With r2SCAN, we obtain for Ga substituting for B in Ba4B2N4O (Cmce) (1 in 8) an energy of substitution of 3.85 eV.

Calculations on a Mg atom occupying an In lattice site (8-fold site) in In<sub>3</sub>La<sub>3</sub>Zn<sub>8</sub> (C2/m, no. 12) (1 in every 6 substituted) with r2SCAN+SOC (remark: doubtful: it includes the strain energy of another functional's geometry) yield an energy of substitution of 0.30 eV.

Calculations on As substituting for N (site 2 of 2) in orthorhombic MgGeN2 (Pna21) (1 in 16) with r2SCAN yield an energy of substitution of 2.81 eV.

With r2SCAN, we obtain for a Ge atom occupying a Si lattice site in AuLaSiZn<sub>2</sub> (C2, no. 5) (1 in every 5 substituted) an energy of substitution of -0.06 eV.

Calculations on an As atom occupying a Te lattice site in CsHgRbTe (F-43m, no. 216) (1 in every 8 substituted) with PBEsol yield an energy of substitution of 2.66 eV.

Calculations on a Sc atom occupying a Ru lattice site in K2NiF4-type distrontium ruthenate (1 in every 5 substituted) with PBEsol (remark: doubtful: the cells may be in different spin or electronic states, so their differences needn't come from the stated change) yield an energy of substitution of -6.45 eV.

Calculations on an Au atom occupying a Hg lattice site in F<sub>6</sub>HgNa<sub>3</sub> (R3, no. 146) (1 in every 4 substituted) with PBEsol yield an energy of substitution of -0.39 eV.

Calculations on As substituting for Se (site 1 of 3) in Pb4Sn3S4Se3 (Cm) (1 in 9) with PBEsol (remark: doubtful) yield an energy of substitution of 1.29 eV.

With MS-B86bl, we obtain for a Pb atom occupying a Zn lattice site in wurtzite-stannite copper zinc silicon selenide (1 in every 4 substituted) (remark: doubtful: it includes the strain energy of another functional's geometry) an energy of substitution of 0.98 eV.

With PET-OMat-S (machine-learned potential), we obtain for an Al atom occupying a Cd lattice site (next to 2 S, 1 Se and 1 Te) in Cd<sub>6</sub>S<sub>4</sub>SeTe (P1, no. 1) (1 in every 12 substituted) an energy of substitution of -0.10 eV.

With r2SCAN+rVV10, we obtain for an Al atom occupying a Co lattice site in CoPb<sub>3</sub>Zr<sub>5</sub> (P6<sub>3</sub>/mcm, no. 193) (1 in every 4 substituted) an energy of substitution of -0.69 eV.

With rVV10, we obtain for Sb substituting for Ca in rock-salt CaO (Fm-3m) (1 in 16) (remark: doubtful: it includes the strain energy of another functional's geometry) an energy of substitution of 6.91 eV.

Calculations on Zr substituting for Hf in Hf2AsP (R-3m) (1 in 32) with SOGGA yield an energy of substitution of -0.30 eV.

With r2SCAN, we obtain for S substituting for O (site 4 of 4) in Ba2V5O9 (P4/mmm) (1 in 18) an energy of substitution of 4.68 eV.

Calculations on a Tl atom occupying a Sn lattice site (2-fold site) in InSbSe<sub>5</sub>Sn<sub>2</sub> (P2<sub>1</sub>, no. 4) (1 in every 8 substituted) with r2SCAN (remark: doubtful: it includes the strain energy of another functional's geometry) yield an energy of substitution of 0.07 eV.

With PET-OMat-S (machine-learned potential), we obtain for a Pt atom occupying a Co lattice site (next to 6 Fe and 2 Mn) in Co<sub>6</sub>Fe<sub>5</sub>Mn (C2/m, no. 12) (1 in every 12 substituted) an energy of substitution of -0.06 eV.

Calculations on Mo substituting for Hf (site 2 of 2) in Hf2Zr2WC5 (R3m) (1 in 6) with PBEsol (remark: doubtful: the cells may differ in a second way, such as a distortion that only some of them made, so their differences needn't come from the stated change) yield an energy of substitution of 1.89 eV.

Calculations on a C atom occupying a N lattice site in NTaTi<sub>3</sub> (Pm-3m, no. 221) (1 in every 8 substituted) with PBEsol yield an energy of substitution of 2.51 eV.

Calculations on Co substituting for Ga (site 1 of 2) in hexagonal Ga2S3 (P61) (1 in 12) with r2SCAN+rVV10 yield an energy of substitution of 1.83 eV.

With r2SCAN+D3(BJ), we obtain for an As atom occupying a S lattice site (site 1 of 3) in Pt<sub>4</sub>S<sub>3</sub>Se<sub>7</sub>Ti (P3m1, no. 156) (1 in every 9 substituted) an energy of substitution of 0.50 eV.

Calculations on a Te atom occupying an In lattice site in ε-indium sulfide (1 in every 16 substituted) with HSE06 yield an energy of substitution of 3.61 eV.

Calculations on a Cd atom occupying a Cu lattice site in BiCuSr (P6<sub>3</sub>/mmc, no. 194) (1 in every 8 substituted) with HSE06 yield an energy of substitution of 0.80 eV.

Calculations on a N atom occupying a S lattice site (site 1 of 3) in ordered ScSbS<sub>1.5</sub>Se<sub>1.5</sub> (R3m, no. 160) (1 in every 12 substituted) with rev-vdW-DF2 (remark: doubtful) yield an energy of substitution of 2.44 eV.

Calculations on a Sn atom occupying an In lattice site (site 2 of 4) in AsIn<sub>7</sub>Sb<sub>6</sub> (I-4m2, no. 119) (1 in every 14 substituted) with PET-OMat-S+D3(BJ) (machine-learned potential) yield an energy of substitution of 0.41 eV.